First-principles data

We ran r²SCAN+rVV10 on a free-standing (-111) film of 6 cation layers cut from monoclinic (P21/c) ZrO2 (with 2 H2O taken up on each face, doped with 1 Al for Zr and 1 interstitial H per 44 Å² cell, dopants in the outermost cation layer) (remark: this method missed its lab check) and found that its segregation energy E_seg relative to the slab centre (negative = favourable) is -0.926 eV per Al.
We ran LDA on r²SCAN+rVV10 geometries on an isolated slab with 6 metal-atom layers built from bulk ferroelectric Pca21 HfO2 in the (100) orientation (Ps ∥ c, clean 1×2 surface supercell, 1 Al_Hf and 1 F_O per 51 Å² cell, placed in the surface cation layer) (remark: the same calculation in r2SCAN+rVV10 missed its lab check; the doped film is only metastable with the dopants in the middle; includes a rearrangement of a face with the dopants in the middle) and found that its segregation energy E_seg relative to the slab centre (negative = favourable) is -1.402 eV per Al.